Calculated properties

Ge1 Li2 O4 Pd1 in Pnnm was studied in r²SCAN, where its ΔEf equals -1.53 eV per atom. The (11-22) surface of HfBe2 in P6/mmm was studied in r²SCAN, where its surface energy per unit area equals 2.34 J/m^2. F6 Li2 V1 in R-3 was studied in r2SCAN+rVV10, where its ΔEf equals -3.18 eV per atom. Within r2SCAN+rVV10, Bi1 K1 Te2 in R-3m is found to have a B0 of 30 GPa. Within r²SCAN, V3Rh2B4 in Immm is found to have a volume per atom of 9.8 Å³/atom. A (112) slab of Au1 Ga5 Ti2 in P4/mmm was studied in r²SCAN (remark: on (112), next to Ga and Ti), where its r²SCAN barrier height Eb for dissociative chemisorption of gaseous H2 equals 0.15 eV, its ΔE‡_diss(H2*, r²SCAN) equals 0.57 eV, its H2 dissociation TS energy (r2SCAN) equals 0.15 eV and its energy of dissociatively adsorbed H2 with adjacent fragments, using the r²SCAN functional equals -0.10 eV. Within r2SCAN+rVV10, a (10-11) slab of Ga1 S3 Sc1 in P31c (remark: perhaps lowered by a distortion) is found to have a surface energy per unit area of 0.91 J/m^2. A neutral missing Hg atom in Br1 Cl1 Hg1 in Pnma was studied in r2SCAN+rVV10, where its vacancy-induced Δμ_tot equals 0.00 Bohr magnetons. CuRu2O6 in P-1 was studied in r2SCAN+U, where its B0 equals 103 GPa. Within r2SCAN+U, O12 Pd3 Ta2 Ti2 in C2/m is found to have a ρ_calc of 7.48 g/cm^3 and a decomposition energy (negative if stable) of 117 meV per atom. tetragonal calcium titanium trioxide was studied in r2SCAN+rVV10, where its magnetization M equals 0.00 μB/atom. Within r²SCAN, Ag1 Hg1 Pd2 in P4/mmm is found to have a ΔEf of -0.19 eV per atom. A (010) slab of Ca1 F6 Mg2 in C2/m was studied in r²SCAN, where its surface energy per unit area equals 0.69 J/m^2. BaIr2O6 in R3 was studied in r²SCAN, where its ΔEf equals -1.39 eV per atom. Within GW (G0W0@r2SCAN), Al1 C4 N1 Si4 in Pmn21 is found to have a calculated band gap Eg of 2.67 eV. Al1 F6 Nd1 in R-3 was studied in r²SCAN, where its volume per atom equals 10.9 Å³/atom. Ge1 K1 Se3 Sr3 in P-42m (spin polarization neglected) was studied in r²SCAN, where its ΔEf equals -1.78 eV per atom. Within r2SCAN+U+rVV10, CuCrO4 (cupric chromate) in P-1 is found to have a volume per atom of 14.1 Å³/atom. Within r2SCAN+rVV10, a (010) slab of Ag1 Ga1 Te3 Zn1 in Cm is found to have a surface energy per unit area of 0.38 J/m^2. Within the study of a defect (r2SCAN, against HSE06's band edges), Cu on Ga's site in Ga3AlN4 in I-42m is found to have an E_f(defect) at EF = (EV + EC)/2 for the most favorable chemical potentials of 3.81 eV. Ir2 P3 Sb1 in P21 was studied in r2SCAN+rVV10, where its ΔEf equals -0.64 eV per atom. Within r²SCAN, C8 Nb9 in P63/mcm is found to have a ρ_calc of 7.65 g/cm^3, an atomization energy per atom of 7.64 eV per atom and an electronic DOS g(EF) of 0.357 per eV per atom. Within r2SCAN+U, As2 O9 V3 in P4bm is found to have a ρ_calc of 4.16 g/cm^3 and a decomposition energy (negative if stable) of 30 meV per atom. Within r²SCAN, a (100) slab of half-Heusler YPdSb in F-43m (remark: on (100), with the saddle 0.03 eV below the gas) is found to have a r²SCAN barrier height Eb for dissociative chemisorption of gaseous H2 of 0 eV.